DFT results

Q: What does GGA-PBEsol give for Zn2Sn2BiAsSb2 (space group P1) (-1.2% uniaxial strain along [001])?
A: The longest distance from Sn to its first shell of neighbours is 2.881 Å and the mean transverse strain is 0.346 %.

Task: estimate the r²SCAN result for AgCuSnTe3 (silver copper tin telluride) (space group P21/m) (+0.8% uniaxial strain along [100]).
Answer: longest distance from Sn to its first shell of neighbours 3.091 Å and mean transverse strain -0.187 %

Task: estimate the r2SCAN+rVV10 result for SnClI (space group Pnma) (-1% uniaxial strain along [010]).
Answer: longest distance from Sn to its first shell of neighbours 3.072 Å and mean transverse strain 0.510 %

Task: estimate the r²SCAN result for ordered Sn0.5Ge0.5Pb2 (space group Cm) (-2% uniaxial strain along [010]).
Answer: longest distance from Sn to its first shell of neighbours 2.927 Å and mean transverse strain 0.689 %